Calculated properties

Within r2SCAN meta-GGA, the (010) surface of LaFe2Al8 (Pbam) (ending in Al over LaAl) is found to have a magnetic moment within the atomic spheres of the uppermost Fe atoms of 2.05 μB.
Within HSE06 hybrid DFT, the Li_i–N_As complex in GaAs (remark: the host may rearrange around N_As–Li_i(-1)) is found to have a transition level ε(+/−) measured from the VBM of 1.19 eV and a transition level ε(+/−) measured down from the CBM of 0.16 eV.
Within r2SCAN+rVV10, MnTi2Se6 (C2/m) is found to have an E_exf of 20.6 meV/Å^2, an exfoliation energy per atom of 74 meV/atom, an exfoliation energy for a more favorable stacking order of 20.9 meV/Å^2, a single-layer electronic density of states at the Fermi energy of 0.18 per eV per atom and a monolayer band overlap of 0.21 eV.
Within r2SCAN meta-GGA, the La3InS6(010) surface (No. 18) (terminated by a half-occupied layer of In, with S beneath) is found to have an occupied surface-state energy relative to the VBM of 0.34 eV and a tensile surface stress τ averaged over in-plane directions of -0.8 N/m.
Within r2SCAN+rVV10, the ordered Ba0.5Ca0.5As(10-11) surface (No. 187) (terminated by a half-occupied layer of As, with Ca beneath and, on the other side, terminated by a half-occupied layer of As, with Ba beneath) is found to have a mean surface excess energy per unit area of 0.85 J/m2 and an average tensile surface stress (τ11 + τ22)/2 of 0.0 N/m.
Al vacancy in GaAlP2 (P-4m2) (in the growth that favours it most) was studied in r2SCAN with HSE06 band edges (remark: further charges may be stable), where its ΔEf(q = +3) with the Fermi energy at the VBM equals 1.17 eV, its ΔEf(q = +2) with the Fermi energy at the VBM equals 1.85 eV, its ΔEf(q = +1) with the Fermi energy at the VBM equals 2.43 eV, its ΔEf(q = 0) with the Fermi energy at the VBM equals 3.93 eV, its ΔEf(q = -1) with the Fermi energy at the VBM equals 4.65 eV and its ΔEf(q = -2) with the Fermi energy at the VBM equals 5.83 eV.
Li_Hg in Cu2HgO4 (No. 88) (reservoirs: phases into which the host would decompose) was studied in r2SCAN with HSE06 band edges (remark: further charges may be stable), where its ΔEf(q = +1) with the Fermi energy at the VBM equals 1.40 eV and its ΔEf(q = -1) with the Fermi energy at the VBM equals 2.24 eV.
Within PBE0, the H_i–V_O complex in theta-Al2O3 (No. 12) (remark: the atom fills the vacancy) is found to have a binding energy Eb (V_O⁰ + H_i⁺ ⇌ (V_O-H_i)⁺, isolated defects minus complex) of 2.17 eV.